- NH3* on Ir(111), 1.03 nm² cell: rev-vdW-DF2 (remark: at best metastable in rev-vdW-DF2) surface work function at 6.8 adsorbates/nm² 2.40 eV, mean Bader partial charge summed over each adsorbate, at 6.8 adsorbates per square nanometer 0.04 e
- tBuNH2 adsorbed on amorphous HfO2 with 6.7 OH per nm², coverage 0.84 per nm², intact: r²SCAN+rVV10 (remark: one small patch, and a learned potential made the glass) net charge of the adsorbed species by Bader partitioning 0.06 e, shift in the local vacuum level above the surface upon adsorption -0.38 eV
- cubic O3Y2, B on the O site: DFT-HSE06 (remark: a charge may not be stable; the carriers may be the host's own; a further charge may be stable) lowest value of q among the stable charge states -3 e
- amorphous InGaZnO4 (cooled at 3 K/ps), metal atom (of those within 4 Å) whose 1s level changes most at an O vacancy (charge +2): HSE06 ΔSCF on r²SCAN geometries (remark: not checked against measurements; a learned potential made the glass; some sites aren't minima in HSE06; some sites include a lasting rearrangement of the glass) 1σ spread of the Ga 2p core-level binding-energy shift over 6 sites where that atom is Ga 0.58 eV
- bare TiN(100), reaction RuCp2 → C10H9Ru* + H* (by C-H scission, on the surface's metal atoms; RuCp2 = bis(cyclopentadienyl)ruthenium) at a full inhibitor layer of butanethiol (bound by BuSH → C4H9S* + ½ H2; 5.6 per nm²), less one molecule per cell,, 1.78 nm² cell: r²SCAN+rVV10 (remark: not checked against measurements; from a constrained structure, not a true saddle; the reference layer relaxed to a lower form) TS energy relative to separated reactants 3.59 eV, reaction barrier from the adsorbed state 4.13 eV, TS energy on the inhibited surface relative to that on the uninhibited surface, each at its best site 2.85 eV
- amorphous SiO2 surface bearing 4.1 OH groups per nm², reaction O-H* + HfCpCl3 → O-Hf(C5H5)Cl2* + HCl (HfCpCl3 = trichloro(cyclopentadienyl)hafnium) at a full inhibitor layer of (dimethylamino)trimethylsilane (bound by SiMe3(NMe2) + H* → SiC3H9* + C2H7N; 2.8 per nm²), 1.45 nm² cell, gas at 10 Pa: transition-state theory on ωB97M-V//r²SCAN+rVV10 (remark: not checked against measurements; one patch of a glass that a learned potential made; the slab has a lower form; with estimated vibrations) decadic logarithm of the rate coefficient in s⁻¹ for reaction out of the adsorbed state at 250 °C -7.2
- the reaction H2* → 2 H* on Rh(111) precovered with 2.5 acac per nm², 1.57 nm² cell, acac: acetylacetonate: harmonic transition-state theory on RPBE//rev-vdW-DF2 base-10 logarithm of the forward reaction rate constant in s⁻¹ at 200 °C 13.0, base-10 logarithm of the forward reaction rate constant in s⁻¹ at 300 °C 13.1, base-10 logarithm of the forward reaction rate constant in s⁻¹ at 400 °C 13.1, log₁₀(k_−1/s⁻¹), reverse step, per site with θ = 1 for each reacting adsorbate, T = 300 °C 8.1, decadic logarithm of the reactive sticking coefficient at 300 °C in the absence of blocking by the layer -1.7
- amorphous Si3N4 with 4.3 NH2 and 4.3 NH per nm², reaction N-H* + HfCpCl3 → N-Hf(C5H5)Cl2* + HCl (HfCpCl3 = trichloro(cyclopentadienyl)hafnium), 1.16 nm² cell, gas at 10 Pa: transition-state theory on ωB97M-V//r²SCAN+rVV10 (remark: not checked against measurements; its edge-sharing tetrahedra may be unusually reactive; one patch of a glass that a learned potential made; the adsorbed by-product has given its proton to another atom; the slab has a lower form) kB T² d ln k_des/dT for the gaseous product at 250 °C 0.46 eV, base-10 logarithm of the product desorption rate constant in s⁻¹ at 250 °C 12.1
- SiO on Si-terminated NiSi2(111): detailed balance with unit sticking on rev-vdW-DF2 (remark: this method missed its lab check on binding energies) lg(k_des/s⁻¹) at T = 200 °C -10.0, lg(k_des/s⁻¹) at T = 300 °C -5.3, lg(k_des/s⁻¹) at T = 400 °C -2.1
- zinc-blende GeSi in F-43m, #216, F interstitial: DFT-HSE06 (remark: a lower state may be missing; this method missed its lab check) ε(+/−) − Ev 0.34 eV, Ec − ε(+/−) 0.75 eV
- GaP, Cu on the Ga site, charge -2, no free-carrier scattering, 1e20 defects/cm³: r²SCAN + T-matrix and Boltzmann transport (remark: this method missed its lab check on dopants that give free carriers; the defect's scattering is probably a little low; the change in the bonds probably reaches beyond the atoms calculated) phonon thermal conductivity at 300 K with defect-induced force-constant changes but no mass difference 80.2 W/m-K
- Ge2Li7 in Cmmm, #65, r2SCAN structure, axes c < a < b: DFT-PBEsol ballistic conductance per unit area across the (111) plane 0.211 ×10¹⁵ S/m²
- electron-attachment-induced cleavage of vapor-phase BH2(CF3) into neutral BH(CF3) and the atomic hydrogen anion: PBE0-D3(BJ)//ωB97X-D3(BJ) (remark: not checked against measurements) thermodynamic threshold energy at 0 K 3.80 eV
- reaction Ru(cymene)(chd)(g) + (CH3)3CNH2(g) → Ru(s) + C6H6(g) + 13/2 C2H4(g) + HCN(g), chd: 1,3-cyclohexadiene, cymene: p-cymene: RPBE//rev-vdW-DF2 (remark: this method missed its lab check, putting depositions too far uphill) reaction energy (electronic) 4.30 eV, reaction free energy ΔG(T = 200 °C, pi = 1 bar for each gas) -1.49 eV, reaction free energy ΔG(T = 300 °C, pi = 1 bar for each gas) -2.56 eV, reaction free energy ΔG(T = 400 °C, pi = 1 bar for each gas) -3.62 eV
- B adatom on Al/Sc-terminated Al3Sc(111): optB88-vdW//rev-vdW-DF2 (remark: the same calculation in rev-vdW-DF2 missed its lab check; the surface itself rearranges; an adsorbed atom has sunk below the surface) formation energy relative to BH3(g) and H2(g) -0.26 eV
- SiF2N(CH3)2/NiSi(010) (Ni/Si-terminated, axis convention b < a < c): optB88-vdW//rev-vdW-DF2 (remark: the same calculation in rev-vdW-DF2 missed its lab check) ΔEf (references: CH4(g), NH3(g), SiH4(g), HF(g), H2(g)) -2.85 eV
- OsAl in Pm-3m, B trapped at a vacancy of Os, B next to 7 Os and 1 Al, one Al atom moved from its own site to a site of Os: DFT-r2SCAN partial charge on boron from Bader analysis -0.08 e, B Bader volume 8.1 Å3
- amorphous In-Ga-O with In:Ga = 3:1, O atom (of a hydroxyl; neighbours Ga at 1.91 Å (which has 5 O), Ga at 1.95 Å (5 O); H at 0.978 Å; 0.98 Å from the defect) at interstitial H (charge +1; as a hydroxyl; nearest metals Ga at 2.4 Å, In at 2.5 Å, Ga at 2.5 Å, In at 2.6 Å and In at 3.3 Å), 1 eV broadening, energy scale calibrated to ZnO's measured peak: r²SCAN with half a core hole (remark: such values missed their lab check; a learned potential made the glass) onset energy of the oxygen K-edge NEXAFS spectrum at the 0.25 Mb level 534.48 eV, center of gravity of the O K-edge absorption from 528 to 548 eV 540.79 eV, energy position of peak 1 of 4 in the O K-edge X-ray absorption near-edge structure 536.8 eV, energy of the 2nd of 4 peaks in the O K-edge XANES 539.7 eV, E_peak (O K-edge absorption, peak 3 of 4) 543.7 eV, photon energy of the 4th of 4 absorption maxima at the oxygen K edge 546.9 eV
- amorphous Ga2O3, O atom (neighbours Ga at 1.77 Å (which has 4 O), Ga at 1.89 Å (5 O), Ga at 1.96 Å (3 O); 3.34 Å from the defect) at an O vacancy holding one H (charge -1; as H on metal; the missing O was bonded to 3 Ga; nearest metals Ga at 1.7 Å, Ga at 1.9 Å, Ga at 2.3 Å, Ga at 3.4 Å and Ga at 3.6 Å): DFT-r2SCAN (remark: such values missed their lab check; a learned potential made the glass; metals trap two of the electrons, and in HSE06 such forms are almost never as stable as charge +1) ¹⁷O quadrupolar coupling constant C_Q 4.77 MHz, electric-field-gradient (EFG) asymmetry η 0.46
- F_i defect in amorphous In-Ga-Zn oxide, cation ratio In:Ga:Zn = 5:1:6, at a site where it rests at charge -1 as a fluoride ion, with F bonded to Ga at 1.98 Å, Zn at 2.30 Å, Fermi level at the conduction band minimum, against ½F2: HSE06 (relaxed in HSE06) (remark: a learned potential made the glass; not checked against measurements; one site in one model) E_f (q = -1) -3.00 eV
- single SnTe sheet adopting the SnS crystal structure, at +1% biaxial strain, in a form with the polar displacement turned along the zigzag axis, on the polar form's lattice: DFT-r2SCAN (remark: not checked against measurements) relative energy E_rel with the polar configuration as reference 40.67 meV per 4-atom cell
- the reaction SiHBr2* → SiBr2* + H* on Si-terminated TaSi2(10-12): rev-vdW-DF2 (remark: this method missed its lab check) reaction barrier measured from the adsorbed reactant 0.17 eV
- one Pd atom on free-standing graphene with a divacancy whose 4 rim atoms are alternately substituted by N and O: HSE06+rVV10 on r²SCAN+rVV10 geometries (remark: not checked against measurements; may not be converged; leaving the opening costs more) barrier to cross the sheet from its most stable binding site 0.38 eV
- bare Mo(110), reaction [C6H17N2Si]* + Mo(C6H6)2 → [C6H17N2Si]Mo(C6H6)* + C6H6 at a full inhibitor layer of bis(dimethylamino)dimethylsilane (bound by SiMe2(NMe2)2 → SiC6H17N2* + ½ H2; 2.0 per nm²), 1.54 nm² cell, gas at 10 Pa: transition-state theory on r²SCAN+rVV10 (remark: not checked against measurements; a spectator ligand has slipped on or left its metal; a structure isn't fully relaxed; from a constrained structure, not a true saddle; with estimated vibrations) log10 of the net rate per site in s⁻¹ at 150 °C, ignoring competing reactions -23.7, log10 of the net rate per site in s⁻¹ at 250 °C, ignoring competing reactions -18.6, log10 of the net rate per site in s⁻¹ at 350 °C, ignoring competing reactions -15.3